Calculated properties

| Formula | System | Method | Remark | Arrhenius activation energy of molecular desorption (250 °C) [eV] | Log10 of the prefactor of molecular desorption in s⁻¹ (250 °C) | Log10 of the rate constant of molecular desorption in s⁻¹ (150 °C) | Log10 of the rate constant of molecular desorption in s⁻¹ (250 °C) | Log10 of the rate constant of molecular desorption in s⁻¹ (350 °C) |
|---|---|---|---|---|---|---|---|---|
| SiOCH, modeled as methylated amorphous SiO2 with 2.8 Si-CH3 and 1.4 OH per nm² | (1,3-cyclohexadiene)(p-cymene)ruthenium adsorbed on a full inhibitor layer of bis(dimethylamino)dimethylsilane (bound by SiMe2(NMe2)2 + H* → SiC4H12N* + C2H7N; 0.7 per nm²), 1.45 nm² cell | transition-state theory on r2SCAN+rVV10 | not checked against measurements; one patch of a glass that a learned potential made; the slab may have a lower form; with estimated vibrations | 0.72 | 18.9 | 10.3 | 12.0 | 13.1 |